Simulation summary

With HSE06, we obtain for SrSiF (space group R-3m) a volume of 20.1 Å³/atom.
Calculations on ordered Ca$_2$Sn$_{0.5}$Si$_{0.5}$O$_4$ (space group Cmmm) with GGA-PBEsol yield a lowest optical phonon at the zone centre (negative if imaginary) of -146.3 cm⁻¹, a mean electronic relative permittivity of 3.874 and a long-wavelength refractive index (mean over directions) of 1.968.
With BLYP, we obtain for Au6ZnGa (space group Cmmm) (+1.5% shear strain between [010] and [100]) a calculated band gap of 0.00 eV.
Calculations on rubidium chromium oxide (Rb$_3$CrO$_8$) (space group I$\bar{4}$2m) with HSE06 yield a largest spin moment on one atom of 1.147 μB.
Calculations on MnAl4 (space group I4/m) with GGA-PBEsol yield a density of states within about 0.2 eV of the Fermi level of 0.520 states/eV per atom, a spin polarisation near the Fermi level of -27.76 % and a largest spin moment on one atom of 1.437 μB.
With vdW-DF2, we obtain for the Ta-Mo-W compound TaMoW$_2$ (space group Fm$\bar{3}$m) a density of states within about 0.2 eV of the Fermi level of 0.451 states/eV per atom, a shear modulus (Hill average) of 100.9 GPa, a Young's modulus (Hill average) of 264.8 GPa, an elastic constant C11 of 390.5 GPa, an elastic constant C12 of 157.2 GPa and an elastic constant C44 of 91.58 GPa.
Calculations on ordered K$_{1.5}$Rb$_{1.5}$H$_2$Br (space group C2) with HISS yield a lowest optical phonon at the zone centre (negative if imaginary) of 13.33 cm⁻¹.
With GGA-PBEsol, we obtain for V3Co4Ge2Si2 (space group Immm) a density of states within about 0.4 eV of the Fermi level of 0.947 states/eV per atom, a shear modulus (Hill average) of 93.20 GPa, a Young's modulus (Hill average) of 243.6 GPa, a Poisson's ratio (Hill average) of 0.307, a longitudinal speed of sound in a polycrystal of 6.772 km/s and a transverse speed of sound in a polycrystal of 3.573 km/s.
Calculations on ordered Cd$_{0.8}$Zn$_{0.2}$S (space group R3m) with Stillinger-Weber (force field) yield a shear modulus (Hill average) of 40.95 GPa, a Young's modulus (Hill average) of 102.5 GPa, an elastic constant C11 of 127.9 GPa, an elastic constant C12 of 40.39 GPa, an elastic constant C13 of 37.62 GPa and an elastic constant C33 of 130.3 GPa.
Calculations on GdYIn2Al4 (space group P4/mmm) with HSE12s yield a net moment of 0.88 μB/atom.
With r²SCAN, we obtain for titanium monoboride (TiB) (space group Pnma) (+1.2% biaxial strain in the (010) plane) a longest distance from Ti to its first shell of neighbours of 2.588 Å and a strain normal to the (010) plane of -0.302 %.
Calculations on the Ag-Al-In compound Ag$_9$Al$_5$In (space group R3) with PET-OMAD-S (machine-learned potential) yield a volume of 18.1 Å³/atom.